DFT results

1. cubic cesium hexachlororuthenate(IV) [#225], (1 1 0) slab, 10.7 Å thick: HISS electron affinity χ 5.25 eV
2. trigonal NiSiP2 [#156], (11-20) slab, 5.2 Å thick: hybrid DFT (HSE06) (remark: doubtful) electron affinity χ 4.89 eV
3. SrGeF6 [R-3m], (11-20) surface, 3.6 Å film: DFT (LDA) electron affinity χ 3.30 eV
4. KZnP, (11-20)-cut slab, film thickness ~8 Å: DFT (r2SCAN) electron affinity χ 2.15 eV